ZrPtGe (Pnma)
functional: r²SCAN
ΔE for the lowest-energy site swap of two unlike atoms: 2.53 eV

Nb3Tc (Fm-3m)
functional: r²SCAN
atomic volume: 17 Å3/atom